Calculated properties

Crystal	System	Method	Remark	Result
thermal ALD of NiSi on Ni/Si-terminated NiSi(111) from Ni(iPr-amd)2, then SiH3Cl	doses: 10 Pa for 2 s then 100 Pa for 10 s, with 5 s purges, iPr-amd: N,N'-diisopropylacetamidinate	a mean-field microkinetic model on rev-vdW-DF2 (worse than guessing on published processes)	this model missed its lab check; growth from the precursor alone may be false; the precursor already loosens a ligand as it lands; the model has no sink for the precursor's carbon, so any that stays limits growth; some by-products' volatility is assumed; no growth of NiSi, with solid SiC favoured; that may be false, as this functional puts deposition too far uphill	net number of Ni atoms deposited per unit area per cycle at 100 °C 0.0073 atoms/nm²; net number of Si atoms deposited per unit area per cycle at 100 °C 0.011 atoms/nm²
thermal ALD of Ni on Ni(111) from Ni(Me-amd)2, then chd	doses: 10 Pa for 2 s then 100 Pa for 10 s, with 5 s purges, Me-amd: N,N'-dimethylacetamidinate, chd: 1,3-cyclohexadiene	a mean-field microkinetic model on optB88-vdW//rev-vdW-DF2 (worse than guessing on published processes)	this model missed its lab check; the model has no sink for the precursor's carbon, so any that stays limits growth; self-limited growth, with solid C favoured	net number of Ni atoms deposited per unit area per cycle at 300 °C 0.39 atoms/nm²; net number of Ni atoms deposited per unit area per cycle at 400 °C 0.48 atoms/nm²
thermal ALD of NiSi2 on Si-terminated NiSi2(111) from Ni(EtCp)2, then Si2Cl6, then H2	doses: 10 Pa for 2 s then 100 Pa for 10 s then 100 Pa for 10 s, with 5 s purges	a mean-field microkinetic model on optB88-vdW//rev-vdW-DF2 (worse than guessing on published processes)	this model missed its lab check; growth from the precursor alone may be false; the model has no sink for the precursor's carbon, so any that stays limits growth; saturation is unsure, as dense layers rebuild the surface; unlimited, CVD-like growth from an endless supply of gas, off the film's composition, with solid C favoured	net number of Ni atoms deposited per unit area per cycle at 300 °C 200 atoms/nm²; net number of Si atoms deposited per unit area per cycle at 300 °C 0.11 atoms/nm²